reaction of Ga(C<sub>2</sub>H<sub>5</sub>)<sub>3</sub> with CH<sub>3</sub>CH<sub>2</sub>OH to form Ga(CH<sub>3</sub>CH<sub>2</sub>O)(C<sub>2</sub>H<sub>5</sub>)<sub>2</sub> and C<sub>2</sub>H<sub>6</sub> in the gas phase
functional: PW6B95-D3(BJ)//ωB97X-D3(BJ)
remark: the same calculation in ωB97M-V missed its lab check on activation energies
enthalpy barrier at 298 K with respect to the free reactants on the singlet potential energy surface: 27.9 kJ/mol

amorphous In-Ga oxide (In:Ga = 2:1), In atom (bonded to 5 O; 3.72 Å from the defect) at an O vacancy (charge +2; the missing O was bonded to 1 In and 2 Ga; nearest metals Ga at 2.1 Å, Ga at 2.2 Å, In at 2.3 Å, Ga at 3.2 Å and In at 3.5 Å)
functional: DFT-r2SCAN
remark: not checked against measurements; a learned potential made the glass; without the cell's charged background, about 0.2 eV higher per unit of positive charge; with the core hole its sign may differ
initial-state contribution to the In 1s binding energy shift from the average over In atoms in the defect-free film: -0.14 eV
initial-state In 1s core-level binding energy shift relative to the same atom in the defect-free structure: 0.09 eV

cubic yttrium oxide (Ia-3, No. 206), defect pair of Zr substituting for Y and Zr substituting for Y, charge -1, spin 1/2, on the Y site with 6 O at a mean 2.28 Å and the Y site with 6 O at a mean 2.28 Å, about C1 symmetry, nucleus: Zr with 6 O at 2.10 to 2.81 Å, part of the defect, 3.49 Å from the atom with the most spin
functional: DD-PBE0 on HSE06 geometries
atomic spin population (Voronoi partitioning): 0.005 electrons

Ir-Al compound IrAl (Pm-3m, No. 221), Fe diffusion via vacancies, substitutional on the Al site, paired with V_Al
functional: DFT-r2SCAN
remark: this method missed its lab check; the ideal crystal is unstable in this method
Q at fixed vacancy concentration: 2.83 eV